ωB97M-V//ωB97X-D3(BJ) predicts that the gas-phase dissociation Mn(OH)(acac)⁺ → Mn(OH) + acac⁺ (rearranged) (acac: acetylacetonato) (remark: not checked against measurements) has a dissociation energy at 0 K of 5.15 eV. harmonic transition-state theory on optB88-vdW//rev-vdW-DF2 gives WOF<sub>4</sub>(ads) → WF<sub>4</sub>(ads) + O(ads) on tetragonal WSi<sub>2</sub>(112) (Si termination, Si precoverage 14.5 nm⁻²) (supercell area of 1.24 nm²) (remark: the same calculation in rev-vdW-DF2 missed its lab check on clean surfaces' barriers; an adsorbed state may be short-lived; the search may have missed a lower arrangement of the layer; only an estimate, as no saddle converged; may be too fast, as any rise to the separated fragments isn't counted) a log10(k<sub>f</sub>/s⁻¹) at 200 °C of 7.0, a log10(k<sub>f</sub>/s⁻¹) at 300 °C of 7.9 and a log10(k<sub>f</sub>/s⁻¹) at 400 °C of 8.5. HSE06 + transition-state theory with r²SCAN prefactors gives interstitial H in amorphous In-Ga-Zn oxide (In:Ga:Zn = 3:1:1) (mean over samples) (remark: a learned potential made the glass; the activation energy is too high, to judge by measurements) a log10(D [cm²/s]) (q = +1, T = 100 °C) of -18.0 and a log10(D [cm²/s]) (q = +1, T = 200 °C) of -14.5. HSE06 on r²SCAN geometries gives an O atom (bonded to 3 Ga; 2.86 Å from the defect) at interstitial H (charge -1; as H on metal; nearest metals Ga at 1.6 Å, Zn at 1.8 Å, Ga at 2.8 Å, Ga at 2.9 Å and Ga at 3.0 Å) in amorphous In-Ga-Zn oxide (In:Ga:Zn = 1:4:1) (remark: such values missed their lab check; a learned potential made the glass; usually not the lowest form at this charge) a ¹⁷O NMR quadrupolar coupling parameter C_Q of 5.70 MHz. r²SCAN molecular dynamics gives a recoiling N atom in boron nitride (BN) (hexagonal BN structure, bonded to 3 B, 192-atom cell at 0 K, at r2SCAN+rVV10's lattice, kicked about 3° off [-1010], 3° from pointing at a bonded neighbour, on a line that passes 0.1 Å from the B atom 1.4 Å ahead, one trajectory after a recoil of 88.7 eV) an elapsed time t at peak PE of 41.1 fs, a PKA displacement at the potential energy maximum of 1.51 Å, a d<sub>min</sub>(B–B) reached in the cell of 1.33 Å, a d<sub>min</sub>(B–N) reached in the cell of 0.75 Å and a d<sub>min</sub>(N–N) reached in the cell of 1.15 Å. r2SCAN predicts that an O atom (bonded to 3 In and 1 Ga; to 3 In without the defect; 3.81 Å from the defect) at an O vacancy (charge +2; the missing O was bonded to 3 In and 1 Ga; nearest metals In at 2.4 Å, Ga at 2.5 Å, In at 2.5 Å, In at 2.6 Å and Ga at 3.3 Å) in amorphous ternary oxide containing indium and gallium in a mole ratio of 2 to 1 (remark: such values missed their lab check; a learned potential made the glass; includes a lasting rearrangement of the glass) has a ¹⁷O NMR quadrupolar coupling parameter C_Q of 3.79 MHz and an electric field gradient asymmetry parameter of 0.77. PBE0-D3(BJ)/SMD//B3LYP-D4 predicts that the aqueous cleavage of the Si-Si bond of SiF-Si at a corner of a ten-atom cage cut from silicon and capped with H, as on a (111) face (a cluster model of silicon) by water (helped by H3PO4) (3 added explicit waters, c(etchant) = 1 mol/L, along the associative path) (remark: this method missed its lab check) has a Gibbs energy change ΔG for forming the prereaction complex from the separated reactants at 25 °C of 24.4 kJ mol⁻¹, a ΔG of TS1 for Si-O bond formation at 25 °C with respect to the separate reactants of 91.1 kJ mol⁻¹, a G<sub>rel</sub> of the intermediate (adduct, 25 °C, separated reactants as reference) of 76.1 kJ mol⁻¹, a TS2 free energy relative to the sum of the isolated reactants (Si-Si breaking, transfer of 2 H, T = 25 °C) of 106.1 kJ mol⁻¹ and a G<sub>rel</sub> of the product complex (25 °C, reference: infinitely separated reactants) of -34.6 kJ mol⁻¹. LAK on r²SCAN geometries gives an O atom (bonded to 1 Ga and 3 Zn; 3.09 Å from the defect) at an O vacancy holding two H (charge 0; as two H on metals; the missing O was bonded to 1 Ga and 3 Zn; nearest metals Ga at 1.7 Å, Zn at 2.2 Å, Zn at 2.4 Å, Zn at 2.5 Å and Zn at 3.3 Å) in amorphous ternary oxide containing gallium and zinc in a mole ratio of 1 to 2 (remark: such values missed their lab check; a learned potential made the glass; includes a lasting rearrangement of the glass) a ¹⁷O NMR quadrupolar coupling parameter C_Q of -2.14 MHz. BEEF-vdW on rescaled rev-vdW-DF2 geometries gives Pt in place of one Ti atom 5.1 Å below the Si/Ti-terminated Ti5Si3(0001) surface (remark: the same calculation in rev-vdW-DF2 missed its lab check on pure metals) an energy to replace one titanium atom with platinum using the elemental solids as reservoirs of 0.36 eV. r²SCAN+rVV10 gives wurtzite GaN with Ca on 25% of the cation sites and Nb on 12.5% of the cation sites (stress-free, one quasi-random Ga30Ca12Nb6N48 cell, uniform polarization reversal through the layered hexagonal structure) (remark: not checked against measurements) a ferroelectric switching energy barrier of 211.9 meV per formula unit, a ΔE between final and initial polarization states, E<sub>final</sub> − E<sub>initial</sub>, with dopants kept on their original sites of 12.2 meV per formula unit and a spontaneous polarisation along c, taken as half the switched charge of 116.9 μC/cm². r2SCAN predicts that the Sn<sub>Ge</sub>–N<sub>Ge</sub> pair in germanium (Ge) (total magnetic moment 1 μB for q = 0 and 0 μB for q = -1) has a generalized coordinate change ΔQ, charge states 0/-1 of 7.13 amu^½ Å and a peak atomic displacement for the 0/-1 charge-state pair of 0.98 Å. ωB97M-V/C-PCM//B3LYP-D4 predicts that the attack of NH<sub>3</sub>(aq) that breaks the Si–N bond of Si(NHSiH<sub>3</sub>)<sub>3</sub>-NH<sub>2</sub> (a cluster representing silicon nitride) (3 added explicit waters, c(etchant) = 1 mol/L, along the associative path) (remark: this method missed its lab check; the change with temperature is unreliable; ωB97M-V's Si-N barriers are far below those from measured etch rates) has a log10 of the Eyring rate constant per bond (s⁻¹) at 80 °C and 1 M etchant of -0.7.